{"formula": "Mo(110) precovered with 0.5 ML O in threefold hollow sites (2×1), with 3.6 Cl/nm² then adsorbed", "case": "1.12 nm² cell", "xc": "r²SCAN+rVV10", "remark": "a rebuilt layer, which a real surface needn't reach; from a provisional projection", "bond-averaged Cl-Mo ICOHP for added Cl atoms with Mo coordination number 3 [eV]": -1.90, "ICOBI bond index of the Cl–Mo bonds, averaged over added Cl with Mo coordination number 3": 0.28}